Simulation summary

(111)-oriented L12-ordered Fe3Pt surface, 8.5 Å thick layer
functional: DFT-PBE
total magnetic moment per atom: 2.13 Bohr magnetons per atom

hcp Mg [#194]
functional: vdW-DF-C09
electronic density of states near the Fermi level (within about 0.4 eV): 0.389 states/eV per atom
isotropically averaged Drude plasma energy: 7.760 eV
basal-plane Drude plasma energy ħω_p: 7.550 eV
Drude ħω_p (c-axis component): 8.165 eV
(ρλ)_avg over directions: 9.556 10⁻¹⁶ Ω m²
in-plane ρλ product: 9.880 10⁻¹⁶ Ω m²